hybrid DFT (HSE06) gives PtNiY2C (P4/mmm) an energy of formation of -0.73 eV per atom.

PET-OMat-S (machine-learned potential) gives Sn2Cu2Pd (P-6m2) an energy of formation of -0.13 eV per atom.

rSCAN gives GaInYLu (P4mm) an energy of formation of -0.59 eV per atom.

DFT (r2SCAN) gives TlHgCuTe3 (Cm) an energy of formation of -0.18 eV per atom.

DFT (LDA) gives CdHfSc2C (P4/mmm) an energy of formation of -0.51 eV per atom.

r²SCAN+SOC predicts that Zr4CdGa (I422) has an energy of formation of -0.23 eV per atom.

DFT (PBEsol) gives SnMn2Se4 (P2/m) (remark: doubtful: it relaxed to a cell whose proportions differ from the given one's by over 8%) an energy of formation of -0.32 eV per atom.

DFT (PBEsol) gives InAlBAs3 (Cm) an energy of formation of -0.07 eV per atom.

DFT (r2SCAN) predicts that CaLaLuZn (I4/mmm) has an energy of formation of -0.11 eV per atom.

r²SCAN+rVV10+SOC gives InGaSc2N4 (R3m) an energy of formation of -1.11 eV per atom.

BEEF-vdW predicts that NbTi2B2 (P4/mbm) has an energy of formation of -0.56 eV per atom.

SevenNet-0 (machine-learned potential) predicts that NiPtGe (P4/nmm) has an energy of formation of -0.38 eV per atom.

SevenNet-l3i5 (machine-learned potential) predicts that SnPtO4 (I41md) has an energy of formation of -1.03 eV per atom.

SevenNet-l3i5 (machine-learned potential) predicts that Sn7Ge6Pb3 (Pm) has an energy of formation of 0.09 eV per atom.

DFT (r2SCAN) gives SnMnTl2Te4 (I-42m) an energy of formation of -0.41 eV per atom.

DFT (LDA) gives ZrBe2 (P6/mmm) an energy of formation of -0.15 eV per atom.

MACE-MPA-0 (machine-learned potential) predicts that ZnAuCsSe2 (Cmme) has an energy of formation of -0.76 eV per atom.

r²SCAN+D4 predicts that ordered Ga0.6Al0.4Sb (C2) has an energy of formation of -0.22 eV per atom.

SevenNet-l3i5 (machine-learned potential) gives LiLaOSe (P4/nmm) an energy of formation of -2.44 eV per atom.

DFT (PBEsol) predicts that Ba6SeSTe4 (C2/m) has an energy of formation of -1.88 eV per atom.

optB88-vdW gives Hf3TaN4 (P4/mmm) an energy of formation of -1.73 eV per atom.

MACE-MPA-0 (machine-learned potential) gives Ga3AlIn2As6 (P1) an energy of formation of -0.32 eV per atom.

DFT (PBEsol) predicts that Sr2LiPO (P4/mmm) has an energy of formation of -1.67 eV per atom.

hybrid DFT (HSE06) predicts that ZnNaCsO2 (C2/c) has an energy of formation of -1.34 eV per atom.

hybrid DFT (HSE06) gives Zn2ScSn (P4/mmm) (remark: doubtful: it includes the strain energy of another functional's geometry) an energy of formation of -0.40 eV per atom.

r²SCAN+SOC predicts that ZnAuZr (P6_3/mmc) has an energy of formation of -0.57 eV per atom.

DFT (r2SCAN) predicts that GaFe2Ge (Fm-3m) has an energy of formation of 0.23 eV per atom.

hybrid DFT (HSE06) predicts that ordered CdSe0.8Te0.2 (C2/m) (remark: doubtful: it includes the strain energy of another functional's geometry) has an energy of formation of -0.56 eV per atom.

PET-OMat-S (machine-learned potential) gives NiPdGe (P4/nmm) an energy of formation of -0.46 eV per atom.

hybrid DFT (HSE06) predicts that TiNi2Si (P63/mmc) (remark: doubtful: it includes the strain energy of another functional's geometry) has an energy of formation of -0.71 eV per atom.

r²SCAN+SOC gives NbRh2Cu (P4/mmm) an energy of formation of -0.42 eV per atom.

PET-MAD-S 1.6 (machine-learned potential) gives MgCd5S5Se (P3m1) an energy of formation of -0.95 eV per atom.